{"compound": "lutetium tantalate (LuTaO4)", "space_group": "P2_1, No. 4", "method": "PBE", "incompressibility [GPa]": 171}